## CH₃OH* → CH₃* + OH* on CH₂CHCH₂-precovered Mo(110) (2.7 CH₂CHCH₂/nm²), simulation cell of 1.12 nm² in the surface plane
optB88-vdW//rev-vdW-DF2 results
remark: not checked against measurements
reaction energy (each species adsorbed separately): -1.70 eV

## HfO₂ (polar orthorhombic, No. 29) doped with Ba and Ta on 3.12% and 6.25% of the cation sites respectively, zero pressure, single Hf₂₉Ta₂BaO₆₄ SQS realization, uniform (no nucleation or domain walls) switching via Pbcm with through-plane O displacement past the cations
r2SCAN+rVV10 results
remark: this method missed its lab check; real films switch at far lower fields
intrinsic coercive field from the path's steepest slope (forward): 17.4 MV/cm
intrinsic coercive field from the path's steepest slope (backward): 18.2 MV/cm

## Si2N2O (space group Cmc21), B on Si's site next to B on Si's site, charge -1, spin 1/2, about C1 symmetry, nucleus: Si with 1 O at 1.62 Å and 3 N at 1.71 to 1.79 Å, 1.79 Å from the atom with the most spin
DFT-HSE06 results
net spin on the atom (in its Voronoi cell): 0.005 electrons
net s spin on the atom (in its PAW sphere): -0.004 electrons
net p spin on the atom (in its PAW sphere): -0.007 electrons
net d spin on the atom (in its PAW sphere): 0.006 electrons

## BN (space group F-43m), Co on B's site, neutral, 2 unpaired electrons
PBEsol (partly with r2SCAN force constants) + T-matrix and Boltzmann transport results
remark: the same calculation in r2SCAN missed its lab check; leaves out scattering by the defect's spin or reorientation; rough, as its electronic state depends on the k-points; the force constants are rough; sensitive to a small gap between the defect's levels
threshold defect concentration (lowering the lattice thermal conductivity at 300 K by 10%): 2.7e+18 cm⁻³
threshold defect concentration (lowering the lattice thermal conductivity at 300 K by 50%): 4.6e+19 cm⁻³

## protolytic elimination of HCl from MoCl₃F₂ + HF to form MoCl₂F₃ in the gas phase
ωB97M-V//ωB97X-D3(BJ) results
remark: this method missed its lab check on transition metals' reaction enthalpies
reaction enthalpy at 298 K: -9.1 kJ/mol
Gibbs energy of reaction at 100 °C and 1 bar: -12.7 kJ/mol
Gibbs energy of reaction at 200 °C and 1 bar: -13.8 kJ/mol
Gibbs energy of reaction at 300 °C and 1 bar: -14.8 kJ/mol
Gibbs energy of reaction at 400 °C and 1 bar: -15.9 kJ/mol

## otherwise H-covered diamond(111), reaction H(g) + CH3* → CH4(g) (abstraction by a radical) at a surface C atom, a neighbouring C bears H, 0.88 nm² cell
ωB97M-V//r2SCAN+rVV10 results
remark: not checked against measurements
adsorption energy before reaction (negative if bound): 0.02 eV
reaction energy (from the separated reactants to the separated products): -0.95 eV
reaction energy (from the separated reactants to the adsorbed products, before desorption): -1.10 eV
desorption energy of the gaseous product: 0.16 eV

## gas-phase MoI₄ + SiF₂ → Mo(SiF₂I)I₃ insertion intermediate, triplet, with both the old and the new bonds, off the path
ωB97X-D3(BJ) results
entropy at 298 K and 1 bar relative to the separated reactants: -154.5 J/(mol K)
I-Si distance (additional bond between the two reactants): 2.76 Å
I-Si Mayer bond order (additional bond between the two reactants): 0.43
total Hirshfeld charge on the first reactant's atoms: 0.03 e
net spin population on the first reactant's atoms: 1.95

## a-InZnO (In:Zn = 1:1), In atom (neighbours O at 2.15, 2.20, 2.20, 2.25, 2.25 and 2.26 Å; nearest metal Zn at 2.99 Å; 5.7 Å from the defect) at an O vacancy holding one H (charge 0; as H on metal; the missing O was bonded to 2 In and 1 Zn; nearest metals Zn at 1.9 Å, In at 2.1 Å, In at 2.9 Å, In at 3.2 Å and In at 3.4 Å)
DFT-r2SCAN results
remark: a learned potential made the glass; it may ionize in a larger cell; this form is never the stable one in HSE06
net s spin on the atom (in its PAW sphere): 0.003 electrons
net p spin on the atom (in its PAW sphere): 0.000 electrons
net d spin on the atom (in its PAW sphere): 0.000 electrons

## monoclinic HfO₂, Se-for-O substitution, charge -1, spin 1/2, on the O site with 3 Hf at a mean 2.08 Å, about C1 symmetry, nucleus: Hf with 7 O at 2.04 to 2.26 Å, 6.71 Å from the atom with the most spin
PBEsol on HSE06 geometries results
remark: hardly checked against measurements for such a metal; the orbital term is left out, and may be large; the isotropic part lacks core polarization
isotropic ¹⁷⁷Hf hyperfine coupling a: 10.2 MHz
axial ¹⁷⁷Hf hyperfine coupling b (A∥ = a + 2b): 0.15 MHz

## TiAl (space group No. 123), randomly distributed substitutional Cl on Al sites, 5.9 defects per 100 lattice sites, i.e. 12% of the Al sublattice
r2SCAN on PBEsol geometries results
remark: many defects may have changed form on relaxing
density of states at the Fermi level: 0.78 states/(eV atom)

## anatase TiO₂:Nd,Ta (1 Nd and 1 Ta at Ti sites, 16-formula-unit cell), lowest-energy configuration in the search, zero-stress geometry, symmetry P1, a ≤ b along the parent anatase axes, single-domain crystal at constant strain, 0 K
DFT-PBEsol results
remark: the same calculation in r2SCAN+rVV10 missed its lab check; functionals disagree over twofold along one direction; functionals disagree on whether it's polar; the cell is polar, so this may be a frozen ferroelectric's response
mean static permittivity: 42.8
static permittivity along a: 44.0
static permittivity along b: 57.8
static permittivity along c: 26.7

## pristine Al(110) after an uptake of 13.3 F atoms nm⁻², recoil ejection of AlF from the surface, outward-normal kick to the whole AlF group incl. shared ligands, 1 Al-Al, 5 Al-F and 1 F-Al bonds to the surface, Al 2.37 Å below the highest atom, 0.90 nm² cell, 0 K, single trajectory at 12.36 eV recoil
r2SCAN molecular dynamics results
magnetic moment within the AlF's atomic spheres (at 7.68 fs): 0.00 μB
magnetic moment within the AlF's atomic spheres (at 16.6 fs): 0.00 μB
magnetic moment within the AlF's atomic spheres (at 27.33 fs): 0.26 μB
magnetic moment within the AlF's atomic spheres (at 39.33 fs): 0.33 μB
magnetic moment within the AlF's atomic spheres (at 55.7 fs): 0.26 μB
magnetic moment within the AlF's atomic spheres (at 76.85 fs): 0.24 μB